Compound  Space group  System  Functional  Remark  Result
tetragonal AgGaSn2  No. 123  -  r2SCAN+D3(BJ)  -  volume 21.7 Å³/atom
chalcopyrite CdSnAs2  -  -1.5% biaxial strain in the (100) plane  PET-OMat-S (machine-learned potential)  without LO-TO splitting  highest zone-center phonon 215 cm-1
orthorhombic YSF  No. 62  -3% biaxial strain in the (001) plane, other dimensions held  GGA-PBEsol  -  energy relative to the unstrained cell 15.60 meV/atom; mean in-plane stress, positive in tension -4.472 GPa
In2Ga3P4As  R3m  -  r²SCAN  -  volume 22.9 Å³/atom